With PBEsol on r2SCAN+rVV10 geometries, we obtain for a slab model of the orthorhombic Pca21 ZrO₂ (100) surface (free-standing, 6 cation layers) (Mg-doped in the second cation plane, 1 Zr replaced and 1 O removed per 1×2 cell of 51 Å², no adsorbates, polar axis c) (remark: the same calculation in r2SCAN+rVV10 missed its lab check; the doped film is only metastable with the dopants in the middle; includes a rearrangement of a face with the dopants in the middle) a segregation energy from the film's middle (negative if favorable) of -0.699 eV per Mg.